DFT results

We ran r2SCAN+rVV10 on Mg2 Se1 Te1 [I-42d, No. 122] and found that its average linear TEC at T = 1000 K is 6.5 ×10⁻⁶ K⁻¹ and its average linear TEC at T = 1300 K is 6.5 ×10⁻⁶ K⁻¹.
When luzonite-type InGa3As4 is calculated with r2SCAN+rVV10, the average linear TEC at T = 100 K is 2.8 ×10⁻⁶ K⁻¹, the average linear TEC at T = 200 K is 5.4 ×10⁻⁶ K⁻¹, the average linear TEC at T = 300 K is 6.1 ×10⁻⁶ K⁻¹, the average linear TEC at T = 400 K is 6.4 ×10⁻⁶ K⁻¹, the average linear TEC at T = 500 K is 6.5 ×10⁻⁶ K⁻¹ and the average linear TEC at T = 700 K is 6.7 ×10⁻⁶ K⁻¹.